DFT results

Calculations on Cu5In (P-62m) with MS-B86bl yield a calculated E$_{g}$ of 0.00 eV.
Calculations on Li$_{6}$Ag$_{2}$B (Fm-3m, No. 225) with hybrid DFT (HSE06) yield a calculated E$_{g}$ of 0.00 eV.